DFT results

When NaLiV2S4 [P-3m1] (on the lattice of NaLiTa2S4) is calculated with TM, the hole mass (harmonic mean over directions) is 1.109 m_e.